First-principles data

hexagonal La$_2$O$_3$, nearest-neighbor F$_\text{O}$–Al$_\text{La}$ pair, charge +1, on the O site with 6 La at 2.73 Å, atom: Al with 4 O at 1.80 to 1.81 Å, part of the defect / PBEsol ΔSCF on r2SCAN geometries (remark: such values missed their lab check, which had only other elements) / ΔE$_B$(Al 2p) relative to Al_La (q = 0) 0.08 eV